{"formula": "cubic yttrium sesquioxide", "case": "F_{O}-F_{O}, charge -1, spin 1/2, about C1 symmetry, nucleus: Y with 6 O at 2.25 to 2.37 Å, 3.65 Å from the atom with the most spin", "xc": "DFT-HSE06", "remark": "hardly checked against measurements for such a metal; the orbital term is left out, and may be large; the isotropic part lacks core polarization", "isotropic part of the ⁸⁹Y hyperfine tensor [MHz]": -18.5, "A_dip(⁸⁹Y) (A∥ = A_iso + 2A_dip) [MHz]": -3.04}